DFT results

When Bi replacing Sn in Ba2TiSnO6 in Fm-3m, #225 (1/4 substitution) is calculated with r2SCAN (remark: doubtful), the total magnetization of the cell is 0.406 μ_B and the highest spin moment of any atom is 0.085 μ_B.